First-principles data

Au1 S2 Sc1 in R-3m was studied in PET-MAD-S 1.6 (machine-learned potential), where its stiffness matrix element C44 equals 4.08 GPa and its Poisson's ratio (Voigt–Reuss–Hill average) equals 0.382. Within r2SCAN+D3(BJ)-ATM, In1 Pt1 Rh1 Zn1 in Pmmm is found to have an average DOS within approximately ±0.2 eV of the Fermi level of 0.247 states/eV per atom and an average Fermi velocity of 6.610 10⁵ m/s. SrCu2O2 in I41/amd (-1% uniaxial strain along [001]) was studied in PBEsol, where its atomic volume equals 14.4 Å³/atom. Ir1 Rh2 V1 in P4/mmm was studied in PET-OMAD-S (machine-learned potential), where its atomic volume equals 13.4 Å³/atom. Within HSE06, O1 Pt1 Ti2 Zr1 in I4/mcm is found to have a calculated energy gap of 0.00 eV. Cu1 Ge2 P3 in Imm2 was studied in vdW-DF2, where its atomic volume equals 21.6 Å³/atom. Cu1 V2 in Fmmm was studied in r2SCAN+SOC, where its frequency of the lowest Γ-point optical mode (negative values denote imaginary frequencies) equals 128.4 cm-1. Y2CuGa in Fm-3m was studied in HSE06, where its atomic volume equals 22.3 Å³/atom.